Calculated properties

| compound | symmetry | theory | result | experiment |
|---|---|---|---|---|
| calcite-type iron borate | R-3c | r2SCAN+rVV10 | calculated density 4.29 g/cm^3; formation energy ΔEcp relative to the most competing phases -2 meV/atom; energy of cohesion 6.12 eV per atom | density = 4.28 g/cm³ (trigonal, 298 K, X-ray density) |
| cubic zirconium rhodium silicide (Zr4Rh7Si6) | Im-3m | r2SCAN | calculated density 8.03 g/cm^3; formation energy ΔEcp relative to the most competing phases 7 meV/atom; energy of cohesion 6.30 eV per atom; density of states at the Fermi level 0.32 per eV per atom | - |
| hexagonal dysprosium manganese phosphide (Dy2Mn12P7) | P-6 | r2SCAN | calculated density 6.75 g/cm^3; formation energy ΔEcp relative to the most competing phases -15 meV/atom; density of states at the Fermi level 0.53 per eV per atom | - |
| trigonal strontium iron iridium oxide (SrFeIrO6) | P312 | r2SCAN | calculated density 6.07 g/cm^3; formation energy ΔEcp relative to the most competing phases 13 meV/atom; energy of cohesion 4.99 eV per atom | - |
| NiFeO(PO4) | Pnma | r2SCAN+U | calculated density 4.33 g/cm^3; formation energy ΔEcp relative to the most competing phases -18 meV/atom | - |
| monoclinic scandium molybdenum oxide (ScMo2O6) | P2_1 | r2SCAN+U | calculated density 5.28 g/cm^3; formation energy ΔEcp relative to the most competing phases 33 meV/atom | - |
| AlAsO3 | R-3 | r2SCAN+rVV10 | calculated density 4.04 g/cm^3; formation energy ΔEcp relative to the most competing phases 0 meV/atom; energy of cohesion 5.39 eV per atom | - |
| orthorhombic iron tetraboride | - | r2SCAN | calculated density 4.63 g/cm^3; formation energy ΔEcp relative to the most competing phases 14 meV/atom; energy of cohesion 5.96 eV per atom; density of states at the Fermi level 0.29 per eV per atom | - |
| rhombohedral Ti2CF | R-3m | r2SCAN | calculated density 4.65 g/cm^3; energy of cohesion 6.05 eV per atom; density of states at the Fermi level 0.52 per eV per atom | - |
| Sc4SiSe3 | I4/mmm | r2SCAN | calculated density 4.52 g/cm^3; formation energy ΔEcp relative to the most competing phases 3 meV/atom; energy of cohesion 5.17 eV per atom; density of states at the Fermi level 0.41 per eV per atom | - |
| tetragonal Ti-Fe-Zn compound Ti4FeZn | P4/mmm | r2SCAN | calculated density 5.75 g/cm^3; formation energy ΔEcp relative to the most competing phases 20 meV/atom; energy of cohesion 4.29 eV per atom; density of states at the Fermi level 0.59 per eV per atom | - |
| chalcopyrite CuAlSe2 | I-42d | r2SCAN | calculated density 4.77 g/cm^3; formation energy ΔEcp relative to the most competing phases -37 meV/atom; energy of cohesion 3.89 eV per atom | density = 4.7 g/cm³ (chalcopyrite) |